DFT results

We ran HSE06-D3//r²SCAN+rVV10 on SiMe3Cl adsorbed on Ge(100)-(2×1), with one OH and one H on each dimer, and every OH on the same side of the row (coverage 0.78 per nm², intact) (remark: not checked against measurements; at best metastable, as a reacted form is lower in r2SCAN+rVV10) and found that its adsorption energy (negative if bound) is -0.56 eV.